Simulation summary

crystal; case; method; remark; result
boron-doped tetragonal ZrO2 (space group P42/nmc) with B on 6.25% of its cation sites and compensating vacancies on 1.56% of its O sites; zero stress, one Zr30B2O63 special quasirandom structure (SQS); r²SCAN+rVV10; the tetragonal cell is distorted, and is tetragonal only on average; volume per cation site 33.57 Å³
Al0.25Ga0.75N capped with Si3N4 on its polar surfaces; "N atom (bonded to 2 Al at 1.84 to 1.90 Å and 2 Ga at 1.95 to 2.00 Å; 1.8 Å from the defect's centre; 1.3 Å into the Al0.25Ga0.75N from the interface at the metal face (0001) of Al0.25Ga0.75N) at an Al dangling bond (backed by three N) (charge +1; 1.2 Å into the Al0.25Ga0.75N from the interface at the metal face (0001) of Al0.25Ga0.75N) in a stack"; r²SCAN ΔSCF on HSE06 geometries; "atoms' shifts narrowly missed their lab check; one small model of the interface"; ΔBE(N 1s) vs. the interior average of defect-free Al0.25Ga0.75N 0.54 eV
otherwise H-covered Si(001)-2×1 at ε∥ = −1.5%; reaction Cl* + H* → HCl(g) (recombinative desorption) with one atom from each of two neighbouring top atoms that aren't dimerised (SiH-Cl and SiH-H), 2.29 nm² supercell; transition-state theory on rev-vdW-DF2//r²SCAN+rVV10; "r2SCAN+rVV10 missed its lab check on barriers; a lower path may exist"; "log10(k/s⁻¹) at 400 °C -1.1; log10(k/s⁻¹) at 600 °C 2.1; log10(k/s⁻¹) at 800 °C 4.2; log10(k/s⁻¹) at 1000 °C 5.6"
thermal ALD of rhodium on Rh(111) with [RhCl(CO)2]2 as the precursor and HCOOH as the co-reactant; doses: 10 Pa for 2 s then 100 Pa for 10 s, with 5 s purges; a mean-field microkinetic model on r²SCAN+rVV10//rev-vdW-DF2 (worse than guessing on published processes); "this model missed its lab check; the model has no sink for the precursor's carbon, so any that stays limits growth; no sign that the precursor is stable; the slab's lower magnetic state isn't used"; ALD process window, max. temperature (50–400 °C scanned) 325 °C
wurtzite-type Al0.75Sc0.25N containing Zr at 6.25% of cation sites and charge-balancing cation vacancies at 2.08% of cation sites; (0001) film, -1% biaxial strain, one Al32Sc12Zr3N48 SQS; r²SCAN+rVV10; this method missed its lab check; electromechanical coupling factor kt² 17.4 %
baddeleyite-type HfO2; interstitial He (He_i) diffusion, path: the lowest for long-range travel within one plane, charge 0; r2SCAN; not checked against measurements; "migration barrier at a hydrostatic volumetric strain of -1.5% 1.814 eV; migration barrier at a hydrostatic volumetric strain of +1.5% 1.642 eV; Em at -2% biaxial (001) in-plane strain 1.888 eV; Em at +2% biaxial (001) in-plane strain 1.511 eV; diffusion barrier under uniaxial [100] loading, strain -1% 1.788 eV; diffusion barrier under uniaxial [100] loading, strain +1% 1.685 eV"
gaseous ZnCl(NEt2); name: chloro(diethylamido)zinc; ωB97M-V without VV10//ωB97X-D3(BJ); not checked against measurements; mean static electronic polarizability volume α′ 14.6 Å³
the gas-phase dissociative ionization e⁻ + TiH4 → TiH3 + H⁺ + 2 e⁻; -; r²SCAN-D4//ωB97X-D3(BJ); not checked against measurements; 0 K thermochemical threshold energy 16.04 eV